DFT results

* InGeSe$_3$ (space group P-31m): r2SCAN meta-GGA bulk modulus B$_0$ 23 GPa
* B2 AlSc: r2SCAN+rVV10 bulk modulus B$_0$ 83 GPa
* Ti$_2$ScN$_2$ (space group C2/m): r2SCAN meta-GGA bulk modulus B$_0$ 188 GPa
* Bi$_4$Sc$_5$Se (space group I4/mmm): r2SCAN+rVV10 bulk modulus B$_0$ 69 GPa
* Sr2CoScAsO3 (space group P4/nmm): r2SCAN meta-GGA bulk modulus B$_0$ 101 GPa
* Hg$_2$AcO (space group P4/nmm): r2SCAN meta-GGA bulk modulus B$_0$ 55 GPa
* IrSc$_6$O$_{12}$ (space group R-3): r2SCAN meta-GGA bulk modulus B$_0$ 178 GPa
* TaCuRb$_2$Se$_4$ (space group Fddd): r2SCAN meta-GGA bulk modulus B$_0$ 18 GPa
* CaMgS2 (space group R-3m): r2SCAN meta-GGA bulk modulus B$_0$ 70 GPa
* Cd$_7$Pt$_4$Sr$_3$ (space group C2/m): r2SCAN meta-GGA bulk modulus B$_0$ 69 GPa
* Y$_4$Se$_7$ (space group P-42m): r2SCAN+rVV10 bulk modulus B$_0$ 78 GPa
* SnAg$_2$Tl$_2$Te$_4$ (space group P2/c): r2SCAN meta-GGA bulk modulus B$_0$ 25 GPa
* Fe13Co3 (space group Pm-3m): r2SCAN meta-GGA bulk modulus B$_0$ 196 GPa
* BiNiO$_5$As (space group P-1): r2SCAN+U bulk modulus B$_0$ 76 GPa
* NiMoP (space group P-62m): r2SCAN meta-GGA bulk modulus B$_0$ 257 GPa
* ScBi$_2$S$_4$Br (space group P2$_1$/m): r2SCAN+rVV10 bulk modulus B$_0$ 26 GPa
* GaCaP (space group Pnma): r2SCAN meta-GGA bulk modulus B$_0$ 58 GPa
* MnPd15Au4 (space group P4/mmm): r2SCAN meta-GGA bulk modulus B$_0$ 173 GPa
* InTc (space group I4/mmm): r2SCAN+rVV10 bulk modulus B$_0$ 138 GPa
* AgCuZrTe3 (space group C2/m): r2SCAN+rVV10 bulk modulus B$_0$ 43 GPa
* MnLiCl$_3$ (space group C2/m): r2SCAN meta-GGA bulk modulus B$_0$ 26 GPa
* Be$_2$MgSe$_3$ (space group Cmc2$_1$): r2SCAN meta-GGA bulk modulus B$_0$ 68 GPa
* Ni$_5$Lu (space group P6/mmm): r2SCAN meta-GGA bulk modulus B$_0$ 173 GPa
* Y$_2$EuO$_4$ (space group Fd-3m): r2SCAN meta-GGA bulk modulus B$_0$ 119 GPa